Calculated properties

According to the learned potential PET-MAD, at its own relaxed structure and not DFT's, hexagonal SrSb in P63/mmc has a volume after relaxation with a machine learning potential of 37.15 Å³/atom, a ML-potential energy of formation for structures optimised with the same potential of -1.165 eV per atom and an energy relative to competing phases from a machine-learning potential at its own optimized geometries of -9 meV/atom.